Simulation summary

c-BN, Mo interstitial defect (Mo_i) by r²SCAN with HSE06 band edges (remark: a lower state may be missing) -> highest stable charge 3 e
C (Fd-3m, No. 227), Si interstitial defect (Si_i) by DD-RSH-CAM (remark: a lower state may be missing; a charge may not be stable; this method missed its lab check) -> highest stable charge 2 e, lowest stable charge -2 e
2H-MoSe2 (P63/mmc, No. 194), N substitutional on Se (N_Se) by r²SCAN+rVV10 with HSE06 band edges (remark: this method missed its lab check) -> highest stable charge 0.00 e, lowest stable charge -1 e
Si2CN4 (Aea2, No. 41), As substitutional on Si (As_Si) by r²SCAN with HSE06 band edges (remark: a further charge may be stable; this method missed its lab check) -> highest stable charge 1 e, lowest stable charge -1 e
indium aluminum nitride (InAl7N8) (Cm, No. 8), Cd substitutional on Al (Cd_Al), atomically ordered alloy, substitution at the 2a Wyckoff site, 4 neighbouring N atoms, average site–N distance 1.91 Å by hybrid DFT (HSE06) (remark: a further charge may be stable; not checked against measurements) -> highest stable charge 0.00 e, lowest stable charge -1 e
zinc blende GeSi, Sb substitutional on Ge (Sb_Ge) by DD-RSH-CAM (remark: a further charge may be stable; this method missed its lab check) -> highest stable charge 1 e, lowest stable charge 0.00 e
N substitutional at the S site of freestanding single-layer 2H-MoS2 by hybrid DFT (HSE06) -> highest stable charge 0.00 e, lowest stable charge -1 e
diamond cubic Si (Fd-3m, No. 227), Au interstitial defect (Au_i) by r²SCAN with HSE06 band edges (remark: a lower state may be missing) -> highest stable charge 1 e, lowest stable charge 0.00 e
V_Mo point defect in a suspended MoSi2N4 monolayer by dielectric-dependent range-separated hybrid r²SCAN (remark: a further charge may be stable) -> highest stable charge 0.00 e, lowest stable charge -2 e
HfSiO4 (I41/amd), interstitial Mg by hybrid DFT (HSE06) (remark: a lower state may be missing; the carriers may be the host's own; a further charge may be stable; this method missed its lab check) -> highest stable charge 2 e, lowest stable charge 0.00 e
alpha-TeO2 (P41212, No. 92), H substitutional on O (H_O) by hybrid DFT (HSE06) (remark: this method missed its lab check) -> highest stable charge 1 e, lowest stable charge -1 e
alpha-Si3N4, Zn interstitial defect (Zn_i) by r²SCAN with HSE06 band edges (remark: a lower state may be missing; a further charge may be stable) -> highest stable charge 2 e
zinc-blende ZnSe (F-43m), interstitial O by DD-RSH-CAM (remark: a further charge may be stable; a lower state may be missing; this method missed its lab check) -> highest stable charge 0.00 e, lowest stable charge -2 e
1T-HfS2 (P-3m1, No. 164), W substitutional on Hf (W_Hf) by DD-RSH-CAM -> highest stable charge 2 e, lowest stable charge -1 e
zinc blende AlAs, Nb substitutional on Al (Nb_Al) by r²SCAN with HSE06 band edges (remark: a charge may not be stable) -> highest stable charge 2 e
tetragonal TiBaO3, Si substitutional on Ti (Si_Ti) by DD-RSH-CAM (remark: the perfect host is probably unstable at 0 K; the carriers may be the host's own; a charge may not be stable) -> highest stable charge 2 e
zeta-Nb2O5, Sn substitutional on Nb (Sn_Nb) by hybrid DFT (HSE06) (remark: the carriers may be the host's own; a charge may not be stable; not checked against measurements) -> highest stable charge 1 e
YAG (Al5Y3O12) (Ia-3d, No. 230), Sn substitutional on Y (Sn_Y) by r²SCAN with HSE06 band edges (remark: a further charge may be stable; this method missed its lab check) -> highest stable charge 1 e, lowest stable charge -1 e
zinc indium gallium oxide (ZnInGaO4) (R3m, No. 160), Au substitutional on Zn (Au_Zn) by r²SCAN with HSE06 band edges (remark: this method missed its lab check) -> highest stable charge 2 e, lowest stable charge -1 e
fluorite CaF2, Zr substitutional on Ca (Zr_Ca) by DD-RSH-CAM (remark: a further charge may be stable) -> highest stable charge 2 e, lowest stable charge 0.00 e
diamond-cubic Ge, Ti interstitial defect (Ti_i) by hybrid DFT (HSE06) (remark: a lower state may be missing; a charge may not be stable; a further charge may be stable; this method missed its lab check) -> highest stable charge 2 e
monoclinic HfO2 (P21/c), H on O's site, on the 4e site with 3 Hf + 1 O neighbours at a mean 2.19 Å by r²SCAN with HSE06 band edges (remark: this method missed its lab check) -> highest stable charge 1 e, lowest stable charge -1 e
In3AlAs4 (P-43m), Mg on Al's site, an ordered alloy by r²SCAN+rVV10 with HSE06 band edges (remark: this method missed its lab check) -> highest stable charge 0.00 e, lowest stable charge -1 e
inverse spinel SnZn2O4 (P4122, No. 91), La substitutional on Zn (La_Zn), Wyckoff position 4c, coordinated by 4 O at an average distance of 1.99 Å by hybrid DFT (HSE06) (remark: a further charge may be stable; this method missed its lab check) -> highest stable charge 1 e, lowest stable charge 0.00 e